1. strontium ruthenium niobium oxide Sr₂RuNbO₆ (P4/mbm, No. 127): GGA-PBEsol magnetic moment 0.11 Bohr magnetons per atom
2. potassium manganese oxide K₆MnO₄ (P6₃mc, No. 186), spins alternating (0001) planes: r2SCAN meta-GGA magnetic moment 0.00 Bohr magnetons per atom
3. lanthanum vanadium aluminum oxide La₂VAlO₆ (P4/mmm, No. 123): GGA-PBEsol magnetic moment 0.17 Bohr magnetons per atom
4. Ba2HfVO6 (P4/mmm): HSEsol magnetic moment 0.10 Bohr magnetons per atom
5. ErNb intermetallic (P-6m2, No. 187): GGA-PBEsol magnetic moment 1.31 Bohr magnetons per atom
6. thallium lead chromium oxide Tl₂Pb₂CrO₆ (I4/mmm, No. 139), on the lattice of Tl2Pb2CuO6: r2SCAN meta-GGA magnetic moment 0.16 Bohr magnetons per atom
7. calcium cerium iron oxide CaCeFe₂O₆ (R32, No. 155), at 2 GPa: GGA-PBE magnetic moment 0.53 Bohr magnetons per atom
8. yttrium manganese niobium germanide YMn₃Nb₃Ge₆ (P6mm, No. 183), +1.6% biaxial strain in the (0001) plane, other dimensions held: r2SCAN meta-GGA magnetic moment 0.65 Bohr magnetons per atom